Calculated properties

| crystal | system | functional | remark | reaction energy with each species adsorbed separately [eV] |
|---|---|---|---|---|
| Al(CH₃)₃Br* dissociation to Al(CH₃)₃* + Br* at the (110) surface of molybdenum | - | r2SCAN+rVV10//rev-vdW-DF2 | this method puts whole depositions too far uphill; an adsorbate has partly split; a pose with a barely broken bond is lower | -1.40 |
| SiH₂F* → SiH₂* + F* on the Si-terminated C54-TiSi₂(111) surface | - | r2SCAN+rVV10//rev-vdW-DF2 | not checked against measurements | 0.12 |
| SiHCl₃* → SiHCl₂* + Cl* on Si-precovered Ni/Si-terminated NiSi(111) (2.6 Si/nm²) | 1.16 nm² cell | RPBE//rev-vdW-DF2 | not checked against measurements | -0.73 |
| reaction (MeCp)* → cyclo[C(CH2)CHCHCHCH]* + H* on Si-terminated PtSi(011) (axes b < a < c) | - | optB88-vdW//rev-vdW-DF2 | not checked against measurements | -0.75 |